First-principles data

Formula, Symmetry, System, Functional, Remark, Highest zone-center phonon [cm-1]
Mn2Rh3Ge, P-3m1, -, SevenNet-0 (machine-learned potential), without LO-TO splitting, 229
Co7Al, "Fm-3m, No. 225", -, MEAM (force field), without LO-TO splitting, 311
IrCoSi4, R-3m, -, MACE-MPA-0 (machine-learned potential), without LO-TO splitting, 355
ordered Sn0.5Si0.5N, "P-6m2, No. 187", -, DFT-LDA, without LO-TO splitting, 803
Zr5Pt3, "P-4m2, No. 115", -, PET-MAD-S 1.6 (machine-learned potential), without LO-TO splitting, 259
Ba2Au5Sb2P, "P-4m2, No. 115", -, MACE-MPA-0 (machine-learned potential), without LO-TO splitting, 157
TiPt3Ag2, "Cmmm, No. 65", -, EAM (force field), doubtful: it relaxed to a cell whose proportions differ from the given one's by over 8%; without LO-TO splitting, 247
Mg4Zn4S7Se, "P3m1, No. 156", -, MACE-MPA-0 (machine-learned potential), without LO-TO splitting, 377
C8H8BrNO2, "P2_1, No. 4", at 4 GPa, r2SCAN+D3(BJ), without LO-TO splitting, 3622
LiIn3Sb2Te2, "P-4m2, No. 115", -, GGA-PBEsol, without LO-TO splitting, 331
K2ScRuO6, Fm-3m, -, MACE-MPA-0 (machine-learned potential), without LO-TO splitting, 744
Ti2WAl2, C2/m, -, HSEsol, without LO-TO splitting, 363